A 2D sheet of claudetite (As₂O₃) (1 monolayer) was studied in HSE06@PBE, where its computed smallest direct gap equals 5.567 eV. Experiment gives bulk As2O3 (monoclinic, P21/c) a band gap of 4.0 eV.
Within HSE06@PBE, ordered Na₀.₅Li₀.₅Ta₀.₅Nb₀.₅O₃ (#146) is found to have a computed band gap of 6.19 eV.
the ordered TiSi₀.₅Ge₀.₅(100) surface (#31) (3.7 Å thick film) was studied in r²SCAN, where its surface energy equals 1.77 J/m².
Within MACE-MPA-0 (machine-learned potential), the ordered Mg₀.₂₅Cd₀.₂₅Zn₀.₅O(010) surface (#8) (5.0 Å thick film) is found to have a surface energy of 0.91 J/m².